## gaseous PMe2(NEtMe)
PBE0-D3(BJ) results
permanent electric dipole moment: 1.36 D
E_HOMO: -6.25 eV
calculated HOMO-LUMO energy gap: 6.04 eV
E_ZPE: 489.5 kJ/mol
absolute entropy at 298 K (standard state): 412 J/(mol K)
harmonic frequency of the strongest IR band: 3123 cm-1

## an isolated pair of neutral H and V atoms, lowest electronic state found, positive if the V end is positive
scalar-relativistic r2SCAN results
dipole moment μ at an interatomic distance of 0.25 Å: 0.07 D
dipole moment μ at an interatomic distance of 0.3 Å: 0.11 D
dipole moment μ at an interatomic distance of 0.35 Å: 0.21 D
dipole moment μ at an interatomic distance of 0.4 Å: 0.34 D
dipole moment μ at an interatomic distance of 0.45 Å: 0.50 D
dipole moment μ at an interatomic distance of 0.5 Å: 0.65 D

## gaseous LaBr2(NH2), name: amidodibromolanthanum
ωB97M-V without VV10//ωB97X-D3(BJ) results
permanent electric dipole moment: 2.97 D

## gaseous Ta(OH)
PBE0-D3(BJ) results
remark: spin-orbit coupling is treated only roughly
permanent electric dipole moment: 1.93 D
E_HOMO: -4.80 eV
calculated HOMO-LUMO energy gap: 2.95 eV
E_ZPE: 28.8 kJ/mol
absolute entropy at 298 K (standard state): 260 J/(mol K)
harmonic frequency of the strongest IR band: 3974 cm-1

## gaseous Al(vinyl), name: vinylaluminium
ωB97M-V without VV10//ωB97X-D3(BJ) results
permanent electric dipole moment: 0.67 D

## an isolated pair of neutral Sc and Hg atoms, lowest electronic state found, positive if the Hg end is positive
scalar-relativistic r2SCAN results
dipole moment μ at an interatomic distance of 0.3 Å: 0.07 D
dipole moment μ at an interatomic distance of 0.35 Å: 2.52 D
dipole moment μ at an interatomic distance of 0.4 Å: 0.04 D
dipole moment μ at an interatomic distance of 0.45 Å: -2.01 D
dipole moment μ at an interatomic distance of 0.5 Å: -1.95 D
dipole moment μ at an interatomic distance of 0.6 Å: -4.13 D

## gaseous IrI2
PBE0-D3(BJ) results
remark: spin-orbit coupling is treated only roughly
permanent electric dipole moment: 0.00 D
E_HOMO: -7.50 eV
calculated HOMO-LUMO energy gap: 3.10 eV
E_ZPE: 3.0 kJ/mol
absolute entropy at 298 K (standard state): 325 J/(mol K)
harmonic frequency of the strongest IR band: 250 cm-1

## gaseous Zn(acac)2(AsH3), acac: acetylacetonato
PBE0-D3(BJ) results
permanent electric dipole moment: 0.38 D
E_HOMO: -6.69 eV
calculated HOMO-LUMO energy gap: 5.38 eV
E_ZPE: 652.7 kJ/mol
absolute entropy at 298 K (standard state): 670 J/(mol K)
harmonic frequency of the strongest IR band: 1644 cm-1

## gaseous Ti(NH2), name: amidotitanium
ωB97M-V without VV10//ωB97X-D3(BJ) results
permanent electric dipole moment: 0.56 D

## gaseous Ta(CH3N(CH3)NH)F4
ωB97X-D3(BJ) results
magnitude of the dipole moment: 6.47 D

## gaseous NiH(CH3)(CO)3
ωB97X-D3(BJ) results
remark: a species has a lower, rearranged form
magnitude of the dipole moment: 0.01 D

## gaseous TiMeF2, name: difluoro(methyl)titanium
ωB97M-V without VV10//ωB97X-D3(BJ) results
permanent electric dipole moment: 1.17 D

## gaseous Hf(CH3)2Cp2
ωB97X-D3(BJ) results
magnitude of the dipole moment: 1.90 D

## oxygen–iron neutral-atom pair in isolation, for the lowest state found, signed by the polarity of the iron end
scalar-relativistic r2SCAN results
dipole moment μ at an interatomic distance of 0.125 Å: -1.80 D
dipole moment μ at an interatomic distance of 0.15 Å: -0.95 D
dipole moment μ at an interatomic distance of 0.2 Å: 0.61 D
dipole moment μ at an interatomic distance of 0.25 Å: 0.81 D
dipole moment μ at an interatomic distance of 0.3 Å: 0.43 D
dipole moment μ at an interatomic distance of 0.35 Å: -0.19 D

## gaseous In(CH3)
ωB97X-D3(BJ) results
magnitude of the dipole moment: 0.13 D

## gaseous GaBr3(py), name: tribromo(pyridine)gallium
ωB97M-V without VV10//ωB97X-D3(BJ) results
permanent electric dipole moment: 8.67 D

## gaseous Zr(CH2Ph)(NMe2)3
PBE0-D3(BJ) results
permanent electric dipole moment: 2.32 D
E_HOMO: -5.45 eV
calculated HOMO-LUMO energy gap: 5.10 eV
E_ZPE: 948.7 kJ/mol
absolute entropy at 298 K (standard state): 650 J/(mol K)
harmonic frequency of the strongest IR band: 980 cm-1

## gaseous AlC4H13N2, the monomer of Al2(C2H7N2)2(Me)4 (C2H7N2 has SMILES CN(C)[NH-]), from the crystal with space group P-1, 1 formula unit per primitive cell, hypothetical packing copied from the Ga analogue
rev-vdW-DF2 results
dipole moment magnitude: 2.79 D
lowest harmonic vibrational frequency: 29 cm-1

## gaseous [CaBr2]2
PBE0-D3(BJ) results
permanent electric dipole moment: 11.03 D
E_HOMO: -7.14 eV
calculated HOMO-LUMO energy gap: 4.81 eV
E_ZPE: 10.5 kJ/mol
absolute entropy at 298 K (standard state): 455 J/(mol K)
harmonic frequency of the strongest IR band: 238 cm-1

## gaseous ZrCl3(OEt)
PBE0-D3(BJ) results
permanent electric dipole moment: 3.71 D
E_HOMO: -9.05 eV
calculated HOMO-LUMO energy gap: 7.25 eV
E_ZPE: 194.1 kJ/mol
absolute entropy at 298 K (standard state): 446 J/(mol K)
harmonic frequency of the strongest IR band: 1186 cm-1

## zirconium–xenon neutral-atom pair in isolation, for the lowest state found, signed by the polarity of the xenon end
scalar-relativistic r2SCAN results
dipole moment μ at an interatomic distance of 0.35 Å: -1.07 D
dipole moment μ at an interatomic distance of 0.4 Å: -2.44 D
dipole moment μ at an interatomic distance of 0.45 Å: -3.20 D
dipole moment μ at an interatomic distance of 0.5 Å: -3.29 D
dipole moment μ at an interatomic distance of 0.6 Å: -3.23 D
dipole moment μ at an interatomic distance of 0.7 Å: 2.21 D

## manganese–iodine neutral-atom pair in isolation, for the lowest state found, signed by the polarity of the iodine end
scalar-relativistic r2SCAN results
dipole moment μ at an interatomic distance of 2.2 Å: -0.59 D

## gaseous [Cd(NEt2)2]2
PBE0-D3(BJ) results
permanent electric dipole moment: 0.61 D
E_HOMO: -5.06 eV
calculated HOMO-LUMO energy gap: 4.65 eV
E_ZPE: 1451.3 kJ/mol
absolute entropy at 298 K (standard state): 846 J/(mol K)
harmonic frequency of the strongest IR band: 2901 cm-1

## gaseous HBr, name: hydrogen bromide
ωB97M-V without VV10//ωB97X-D3(BJ) results
permanent electric dipole moment: 0.82 D

## gaseous Al(CH3CH(CH2)CH3)Br2
PBE0-D3(BJ) results
dipole moment (magnitude): 2.40 D
E_HOMO: -8.05 eV
calculated HOMO–LUMO energy gap: 7.01 eV
ZPVE: 324.7 kJ/mol
standard molar entropy S°_m(298 K): 442 J/(mol K)

## gaseous Sn(NEtMe)2, name: bis(ethylmethylamido)tin
ωB97M-V without VV10//ωB97X-D3(BJ) results
permanent electric dipole moment: 0.26 D

## gaseous NH3, name: ammonia
ωB97M-V without VV10//ωB97X-D3(BJ) results
permanent electric dipole moment: 1.52 D
static isotropic electronic polarizability α_iso: 2.07 Å^3

## an isolated pair of neutral N and Ga atoms, lowest electronic state found, positive if the Ga end is positive
scalar-relativistic r2SCAN results
dipole moment μ at an interatomic distance of 1.5 Å: 2.08 D
dipole moment μ at an interatomic distance of 1.6 Å: 2.25 D

## gaseous ReO3F
PBE0-D3(BJ) results
permanent electric dipole moment: 1.14 D
E_HOMO: -10.20 eV
calculated HOMO-LUMO energy gap: 7.01 eV
E_ZPE: 32.5 kJ/mol
absolute entropy at 298 K (standard state): 310 J/(mol K)
harmonic frequency of the strongest IR band: 1039 cm-1

## gaseous Al(CH3CH(CH3)O)(CH3)(OH)
ωB97X-D3(BJ) results
magnitude of the dipole moment: 1.19 D

## nitrogen–osmium neutral-atom pair in isolation, for the lowest state found, signed by the polarity of the osmium end
scalar-relativistic r2SCAN results
dipole moment μ at an interatomic distance of 0.2 Å: -1.37 D
dipole moment μ at an interatomic distance of 0.25 Å: -1.92 D
dipole moment μ at an interatomic distance of 0.3 Å: -2.40 D
dipole moment μ at an interatomic distance of 0.35 Å: -1.58 D
dipole moment μ at an interatomic distance of 0.4 Å: -0.81 D
dipole moment μ at an interatomic distance of 0.45 Å: -0.54 D

## gaseous CaO, name: calcium monoxide
ωB97M-V without VV10//ωB97X-D3(BJ) results
permanent electric dipole moment: 9.67 D